First-principles data

gaseous Ru(NMe2)2 (name: bis(dimethylamido)ruthenium) was studied in r²SCAN-D4//ωB97X-D3(BJ), where its electronic energy of the quintet relative to the triplet equals 0.28 eV.

The reaction O-[C4H12NSi]* + Ru(dmpd)2 → O-Ru(dmpd)* + [C4H12NSi]dmpd (Ru(dmpd)2 = bis(2,4-dimethylpentadienyl)ruthenium) at a full inhibitor layer of bis(dimethylamino)dimethylsilane (bound by SiMe2(NMe2)2 + H* → SiC4H12N* + C2H7N; 0.7 per nm²) on methylated amorphous SiO2 with 2.8 × 10¹⁴ Si-CH3/cm² and 1.4 × 10¹⁴ OH/cm² (SiOCH model) (1.45 nm² cell) was studied in rev-vdW-DF2//r²SCAN+rVV10 (remark: not checked against measurements; from a constrained structure, not a true saddle; one patch of a glass that a learned potential made; the slab may have a lower form), where its transition-state energy (relative to the separated reactants) equals 4.12 eV and its activation barrier (from the adsorbed state) equals 4.78 eV.

An N atom (in C6H18N3Sn; bonded to 2 C and Sn; one of 3 alike) of the adsorbed product of the step Si-H* + Sn(NMe2)4 → Si-Sn(NMe2)3* + HNMe2 on H–Si(100)(2×1) with one Si–H bond per dimer atom (coverage 0.85 per nm²) was studied in r²SCAN ΔSCF on r²SCAN+rVV10 geometries (remark: not checked against measurements; the product may have lower forms), where its core-level N 1s binding-energy shift (relative to N bonded to 2 C and Sn in gaseous Sn(NMe2)4) equals -1.32 eV, its initial-state part of the N 1s shift (relative to N bonded to 2 C and Sn in gaseous Sn(NMe2)4) equals 0.05 eV and its final-state (screening) part of the N 1s shift (relative to N bonded to 2 C and Sn in gaseous Sn(NMe2)4) equals -1.37 eV.

cubic In2O3 (Ia-3) doped with 1.9×10²¹ cm⁻³ Al (6.25% of the In sites) (periodic array of neutral dopants, site beside 6 O, at the undoped r2SCAN lattice, site symmetry -3, no spin-orbit coupling) was studied in DFT-r2SCAN (remark: not checked against measurements; another form is close in energy, and other methods may prefer it), where its number of free carriers per dopant in the host's bands equals 0.00.